Within Boltzmann equation in r²SCAN, Y₂Te₃ (yttrium(III) telluride) [Fddd, #70] is found to have a fractional contribution of intermode tunnelling to κph at room temperature from the phonon Boltzmann equation in r2SCAN of 6.00 %, a ratio of the largest to the smallest principal lattice thermal conductivity at room temperature calculated with r2SCAN of 1.1, a κ_lat along the lowest-conductivity axis (T = 300 K, r²SCAN) of 2.54 W/m-K, a r2SCAN average phonon linewidth-to-frequency ratio at room temperature of 1.1 % and an average lattice thermal conductivity at room temperature from the Boltzmann transport equation with r2SCAN of 2.64 W/m-K.